Calculated properties

Mg2La2CuAgP4 in Cm, No. 8 was studied in DFT (PBEsol), where its E_f equals -0.92 eV per atom. Mn2FeZn in F-43m, No. 216 was studied in DFT (PBEsol) (remark: doubtful), where its magnetic moment equals 0.02 μB/atom. SrInGa in P3m1, No. 156 was studied in BEEF-vdW, where its average DOS within approximately ±0.2 eV of the Fermi level equals 0.592 states/eV per atom and its Fermi-surface average of vF equals 4.909 10⁵ m/s. tellurantimony (Sb2Te3) (shear strain of +1.2% between the [1-100] and [11-20] directions) was studied in rVV10, where its theoretical bandgap equals 0.00 eV. In experiments on unstrained Sb2Te3 (rhombohedral, R-3m), the band gap is 0.3 eV. Within DFT-LDA, Sr2Nb2O7 in Cmc21 (remark: doubtful: it includes the strain energy of another functional's geometry) is found to have an E_f of -3.23 eV per atom. Within r2SCAN meta-GGA, PdNiSi2 in Pmn21, No. 31 (in the unit cell of CoNiSi2) is found to have a resistivity ρ at 300 K of 11.0 micro-ohm cm. Within r2SCAN meta-GGA, ordered Cs0.5Rb0.5SbS0.5Te1.5 in P1, No. 1 is found to have an ε∞ (isotropic average) of 6.111 and a n_avg (long-wavelength limit, mean over directions) of 2.472. CaPbSSe in R3m was studied in HSE06 hybrid DFT, where its theoretical min. direct gap equals 2.196 eV.